DFT results

At the a mean-field microkinetic model on RPBE//rev-vdW-DF2 (worse than guessing on published processes) level, thermal atomic layer deposition of Al3Sc from sequential pulses of Sc(acac)3 and Al(C2H5)3 on the Al/Sc-terminated Al3Sc(111) surface (doses: 10 Pa for 2 s then 100 Pa for 10 s, with 5 s purges, acac: acetylacetonate) (remark: this model missed its lab check; the model has no sink for the precursor's carbon, so any that stays limits growth; no growth of Al3Sc; that may be false, as this functional puts deposition too far uphill; not yet steady) shows a net Al growth per cycle at 300 °C of 0.00 atoms/nm², a net Sc growth per cycle at 300 °C of 0.00 atoms/nm², a net Al growth per cycle at 400 °C of 0.0052 atoms/nm² and a net Sc growth per cycle at 400 °C of 0.00 atoms/nm².
According to a mean-field microkinetic model on rev-vdW-DF2 (worse than guessing on published processes), thermal ALD of TiAl on Al-terminated γ-TiAl(110) from Ti(N(CH3)2)4, then Al(CH3CH(CH2)CH3)3 (doses: 10 Pa for 2 s then 100 Pa for 10 s, with 5 s purges) (remark: this model missed its lab check; the model has no sink for the precursor's carbon, so any that stays limits growth; saturation is unsure, as dense layers rebuild the surface; growth, off the film's composition, with solid TiN favoured; the co-reactant alone keeps depositing its own metal) has a net Al growth per cycle at 200 °C of 0.89 atoms/nm² and a net Ti growth per cycle at 200 °C of 0.30 atoms/nm².
According to a mean-field microkinetic model on RPBE//rev-vdW-DF2 (worse than guessing on published processes), thermal ALD of RuAl on Al-terminated RuAl(100) from [RuCl2(CO)3]2, then Al(CH3)3, then H2 (doses: 10 Pa for 2 s then 100 Pa for 10 s then 100 Pa for 10 s, with 5 s purges) (remark: this model missed its lab check; growth from the precursor alone may be false; the model has no sink for the precursor's carbon, so any that stays limits growth; no growth of RuAl, with solid C favoured; that may be false, as this functional puts deposition too far uphill) has a net Al growth per cycle at 100 °C of 0.00 atoms/nm², a net Ru growth per cycle at 100 °C of 0.00 atoms/nm², a net Al growth per cycle at 200 °C of 0.00 atoms/nm², a net Ru growth per cycle at 200 °C of 0.00 atoms/nm², a net Al growth per cycle at 300 °C of 0.00 atoms/nm² and a net Ru growth per cycle at 300 °C of 0.00 atoms/nm².
According to a mean-field microkinetic model on rev-vdW-DF2 (worse than guessing on published processes), thermally driven ALD of Al3Ti on (110)-oriented, Al-terminated Al3Ti with the pulse sequence Ti(CH3)Cl3 → AlH3(N(CH3)3) (doses: 10 Pa for 2 s then 100 Pa for 10 s, with 5 s purges) (remark: this model missed its lab check; the model has no sink for the precursor's carbon, so any that stays limits growth; some by-products' volatility is assumed; saturation is unsure, as dense layers rebuild the surface; the cycles deposit an excess of the co-reactant's metal, off the film's composition, with solid Al4C3 favoured; the co-reactant alone keeps depositing its own metal) has a net Al growth per cycle at 100 °C of 400000 atoms/nm², a net Ti growth per cycle at 100 °C of 0.20 atoms/nm², a net Al growth per cycle at 200 °C of 1.3e+07 atoms/nm² and a net Ti growth per cycle at 200 °C of 2.4 atoms/nm².
According to a mean-field microkinetic model on rev-vdW-DF2 (worse than guessing on published processes), thermal ALD of RhAl on Al/Rh-terminated RhAl(110) from RhCp(CO)2, then Al(CH3)3, then H2 (doses: 10 Pa for 2 s then 100 Pa for 10 s then 100 Pa for 10 s, with 5 s purges) (remark: this model missed its lab check; the model has no sink for the precursor's carbon, so any that stays limits growth; self-limited growth, with solid C favoured) has a net Al growth per cycle at 300 °C of 12 atoms/nm² and a net Rh growth per cycle at 300 °C of 8.4 atoms/nm².
According to a mean-field microkinetic model on rev-vdW-DF2 (worse than guessing on published processes), the thermal ALD cycle CoCl2 → purge → Al(C2H5)3 → purge for CoAl on the Al/Co-terminated (110) surface of CoAl (doses: 10 Pa for 2 s then 100 Pa for 10 s, with 5 s purges) (remark: this model missed its lab check; growth from the precursor alone may be false; by-products leave only because the model's crowding weakens their binding; unlimited, CVD-like growth from an endless supply of gas, off the film's composition, with solid C favoured; the amount may depend on the film's assumed reach) has a net Al growth per cycle at 300 °C of 85 atoms/nm² and a net Co growth per cycle at 300 °C of 43 atoms/nm².
At the a mean-field microkinetic model on rev-vdW-DF2 (worse than guessing on published processes) level, NiAl thermal ALD on Al/Ni-terminated NiAl(110) using CpNi(NO) followed by AlH(CH3)2 (doses: 10 Pa for 2 s then 100 Pa for 10 s, with 5 s purges) (remark: this model missed its lab check; the model has no sink for the precursor's carbon, so any that stays limits growth; saturation is unsure, as dense layers rebuild the surface; the cycles deposit an excess of the co-reactant's metal, with solid AlN favoured; the co-reactant alone keeps depositing its own metal) shows a net Al growth per cycle at 300 °C of 15 atoms/nm² and a net Ni growth per cycle at 300 °C of 0.012 atoms/nm².
At the a mean-field microkinetic model on RPBE//rev-vdW-DF2 (worse than guessing on published processes) level, thermal-mode ALD of IrAl, step 1 IrCl(CO)3, step 2 AlI3, step 3 H2, on the IrAl(110) growth surface with both Al and Ir in the terminating layer (doses: 10 Pa for 2 s then 100 Pa for 10 s then 100 Pa for 10 s, with 5 s purges) (remark: this model missed its lab check; growth from the precursor alone may be false; the model has no sink for the precursor's carbon, so any that stays limits growth; saturation is unsure, as dense layers rebuild the surface; self-limited growth, off the film's composition) shows a net Al growth per cycle at 100 °C of 0.053 atoms/nm² and a net Ir growth per cycle at 100 °C of 3.5 atoms/nm².